Computed values

BaV2O6 (P-31m)
functional: r2SCAN
V/N: 13.6 Å³ per atom

manganese(III) fluoride (Pbam, No. 55)
functional: r²SCAN+U
EFG tensor eigenvalue Vzz for Mn: 4.30 ×10²¹ V/m²
asymmetry parameter η of the Mn EFG tensor: 0.95
absolute value of eQV_zz/h at the manganese nucleus: 34.3 MHz
highest Mn NQR frequency: 9.14 MHz

Rh3MgLi4O8 (R-3m, No. 166)
functional: r2SCAN
Rh 4d PDOS at EF (states/eV/Rh atom): 0.23
O 2p PDOS at EF (states/eV/O atom): 0.051

Sr3Mg7Ge4 (C2/m)
functional: r2SCAN
electron occupation of the 4s subshell per germanium atom: 1.7
centre of gravity of the occupied Ge 4s states with respect to the Fermi energy: -8.27 eV
electron occupation of the 4p subshell per germanium atom: 4.4
centre of gravity of the occupied Ge 4p states with respect to the Fermi energy: -2.04 eV